First-principles data

compound, space group, case, functional, remark, result, experimental value
Mg2HgZn2Se5, R3m, "(11-20) surface, 4.1 Å film", HSE03, doubtful: it includes the strain energy of another functional's geometry, surface energy σ 0.26 J m-2, -
LiNbO3-type ZnGeO3, R3c, "Mn dopant on a Zn site, substituted fraction x = 1/8", hybrid DFT (HSE06), -, lattice constant a 5.026 Å; c 13.05 Å; avg. dopant–NN distance (3 neighbors) 2.039 Å; relative change in mean atomic volume 0.517 %, -
monoclinic LiCaGaN2, P2_1/c, "(010) face, 13.8 Å thin film", hybrid DFT (HSE06), -, calculated E_gap 2.78 eV, -
monoclinic Ba2CaAl2P4, C2/m, "Sr dopant on a Ba site, 12.5% Sr substitution", hybrid DFT (HSE06), -, calculated maximum bandgap in the neighbourhood of the Fermi energy 1.053 eV; calculated highest occupied to lowest unoccupied eigenvalue gap 1.053 eV, -
orthorhombic FeNiSnO4, Imma, "neutral Ni-on-Sn antisite, supercell of 28 atoms", DFT (r2SCAN), -, mean density of states in a window of roughly ±0.4 eV centred on EF 0.223 states/eV per atom; spin polarisation of the electronic states near the Fermi level -99.59 %; maximum spin magnetic moment on a single atom 3.737 μB, -
Zr4O4TeS3, I4mm, -, MACE-MPA-0+D3(BJ) (machine-learned potential), -, compression modulus 80 GPa, -
Y2ScGa6, P6/mmm, "(10-10) surface, 12.7 Å film", HISS, -, mean density of states in a window of roughly ±0.2 eV centred on EF 0.373 states/eV per atom, -
minium (Pb3O4), -, "B dopant on an O site (site 1 of 2), substituted fraction x = 1/16", hybrid DFT (HSE06), -, calculated maximum bandgap in the neighbourhood of the Fermi energy 1.010 eV; calculated highest occupied to lowest unoccupied eigenvalue gap 1.010 eV; total spin moment per cell 1 μB; maximum spin magnetic moment on a single atom 0.240 μB, "undoped Pb3O4 (red lead, P42/mbc): band gap 2.14 eV"
hexagonal FeNi2, P-62m, "neutral H in an interstitial position, Fe-rich environment, 27 atoms per supercell", r2SCAN+rVV10, -, defect formation energy 0.14 eV, -
tetragonal TiNbSi2As2, P4mm, "vanadium dopant on a Ti site, substituted fraction x = 1/4", AM05, doubtful: it includes the strain energy of another functional's geometry, substitution energy 0.67 eV, -
monoclinic Ba2PtAs2, C2/m, "Te dopant on an As site (3-fold site), substituted fraction x = 1/12", DFT (PBEsol), -, mean density of states in a window of roughly ±0.4 eV centred on EF 0.419 states/eV per atom, -
tetragonal CdAl2Te4, P-42m, "Zn dopant on an Al site, substituted fraction x = 1/8", DFT (LDA), doubtful: it includes the strain energy of another functional's geometry, substitution energy 0.91 eV, -
Cd2HgZnTe4, Pmm2, "neutral Cd-on-Zn antisite, 32-atom cell, from the pure elements", MS1, doubtful: it includes the strain energy of another functional's geometry, defect formation energy -0.11 eV, -
KS, P-62m, -, hybrid DFT (HSE06), -, calculated E_gap 2.56 eV, -
orthorhombic Hg2Zn3Se4Te, Imm2, "(010) face, 8.4 Å thin film", DFT (PBEsol), -, ionisation energy 4.86 eV, -
orthorhombic YSc3Ge8, C222, -, hybrid DFT (HSE06), -, mean density of states in a window of roughly ±0.4 eV centred on EF 0.333 states/eV per atom, -
orthorhombic La2TiRh4Si3, C222, "As dopant on a Si site (4-fold site), substituted fraction x = 1/9", rev-vdW-DF2, doubtful: it includes the strain energy of another functional's geometry, substitution energy -0.10 eV, -
monoclinic Sc2In2Ga3N7, Cm, -, PET-MAD-S 1.6+D3(BJ) (machine-learned potential), -, average volume per atom 10.8 Å³/atom, -
triclinic CaPt5Sb, P-1, "neutral Ca-on-Pt antisite (12-fold site), supercell of 42 atoms", hybrid DFT (HSE06), -, mean density of states in a window of roughly ±0.4 eV centred on EF 0.384 states/eV per atom, -
IrCo, -, "(010) film, film thickness ca. 8 Å, {0001} surface in the underlying hexagonal setting, Ru substitution at the outermost Co positions", PBEsol+DMFT, -, largest long-lived d-shell local moment in the paramagnetic state 0.351 μB; maximum instantaneous local moment of a d shell 1.600 μB; QP mass enhancement 1.308, -
trigonal In2Al6P5As3, P3m1, "neutral vacant P site (site 1 of 5), supercell of 48 atoms", DFT (r2SCAN), doubtful, total spin moment per cell 1 μB, -
Cr3C, Pnma, "(001) surface, 11.2 Å film", DFT (r2SCAN), -, mean density of states in a window of roughly ±0.2 eV centred on EF 0.725 states/eV per atom, -
orthorhombic VCoSi, Pnma, "(001) face, 10.1 Å thin film", PET-OMat-S (machine-learned potential), -, surface energy σ 2.81 J m-2, -
cubic BaCuSi, P2_13, -, DFT (r2SCAN), -, average volume per atom 24.1 Å³/atom, -